DFT results

a shorted capacitor of polar (Pca21) ZrO2 (001) on Ti-ended TiN(111) and under Mo(110), 8 cation planes thick, rock-salt TiN and bcc Mo strained to fit the film, abrupt single-domain model, polarization counted from cubic fluorite, at the bottom electrode; spin-polarized r2SCAN+rVV10 on geometries relaxed without spin (remark: the same calculation in r2SCAN+rVV10 missed its lab check; a band edge is near the Fermi level in r2SCAN+rVV10, so carriers may spill into the film; electrons in the film probably pin an interface's barrier; includes any change in the interface's bonding); ferroelectric modulation of the electron barrier height (polarisation away from minus towards the electrode) 0.65 eV
wurtzite Zn0.67Mg0.33O(0001) capacitor with short-circuited Cu(111) electrodes, sharp-interface monodomain model, 8 cation planes, ordered supercell with zigzag minority-cation chains, Cu (fcc, Fm-3m) strained to the film's in-plane cell; RPBE on r2SCAN+rVV10 geometries (remark: the same calculation in r2SCAN+rVV10 missed its lab check; a band edge is near the Fermi level in r2SCAN+rVV10, so carriers may spill into the film; includes any change in the interface's bonding); ferroelectric modulation of the electron barrier height (polarisation away from minus towards the electrode) -0.31 eV
a shorted capacitor of polar (Pca21) Hf0.5Zr0.5O2 (001) between Mo(110) electrodes, 8 cation planes thick, ordered alloy, bcc Mo strained to fit the film, abrupt single-domain model, polarization counted from cubic fluorite, with Sr in place of all the outermost cations and 1 O removed for each outermost cation at its top interface, at the bottom electrode; r2SCAN+rVV10 (remark: this method missed its lab check; includes any change in the interface's bonding); ferroelectric modulation of the electron barrier height (polarisation away from minus towards the electrode) 0.42 eV; effective screening length λ 0.033 Å
ferroelectric o-phase (Pca21) Hf0.5Zr0.5O2 (001) layer between two grounded Ti-terminated TiN (111) contacts, 8 cation planes thick, ordered alloy, rock-salt TiN strained to fit the film, abrupt single-domain model, polarization counted from cubic fluorite, with Ta in place of the metal of the electrode's first plane at its top interface, at the bottom electrode; PBEsol on r2SCAN+rVV10 geometries (remark: the same calculation in r2SCAN+rVV10 missed its lab check; includes any change in the interface's bonding); ferroelectric modulation of the electron barrier height (polarisation away from minus towards the electrode) 0.46 eV
W/o-ZrO2/W stack in short circuit ((001)-oriented Pca2_1 film, (110)-oriented metal), 8 cation planes thick, bcc W strained to fit the film, abrupt single-domain model, polarization counted from cubic fluorite, with 1/2 O removed and 1/2 N added for each outermost cation at its top interface, at the top electrode; r2SCAN+rVV10 (remark: this method missed its lab check; includes any change in the interface's bonding); ferroelectric modulation of the electron barrier height (polarisation away from minus towards the electrode) 0.12 eV; effective screening length λ 0.009 Å
short-circuited Pd(001)/PbZr0.5Ti0.5O3(001)/Pd(001) capacitor with a tetragonal P4mm film, 16 cation planes thick, ending in (Zr,Ti)O2 below and PbO above, ordered alloy, fcc Pd strained to fit the film, single domain, at the top electrode; spin-polarized r2SCAN+rVV10 on geometries relaxed without spin (remark: the same calculation in r2SCAN+rVV10 missed its lab check; sensitive to the k-mesh; sensitive to spin; an interface reacted; includes any change in the interface's bonding); ferroelectric modulation of the electron barrier height (polarisation away from minus towards the electrode) -0.27 eV
LaNiO3(001)/Pca2_1-HfO2(001)/LaNiO3(001) heterostructure in short circuit with LaO electrode termination at both interfaces, film thickness 8 cation planes, cubic perovskite LaNiO3 matched to the film, single-domain model with abrupt interfaces, polarization counted from cubic fluorite; RPBE on r2SCAN+rVV10 geometries (remark: the same calculation in r2SCAN+rVV10 missed its lab check; the electrode is strained by up to 6.6%; an electrode reconstructed; includes any change in the interface's bonding); ferroelectric modulation of the electron barrier height (polarisation away from minus towards the electrode) 0.32 eV
a shorted capacitor of wurtzite Ga0.67Sc0.33N (0001) between CoAl(110) electrodes, 8 cation planes thick, ordered alloy with zigzag chains of the rarer cation, CsCl-type CoAl strained to fit the film, abrupt single-domain model; r2SCAN+rVV10 (remark: this method missed its lab check; the electrode is strained by up to 6.6%; includes any change in the interface's bonding); ferroelectric modulation of the electron barrier height (polarisation away from minus towards the electrode) -0.80 eV; effective screening length λ -0.029 Å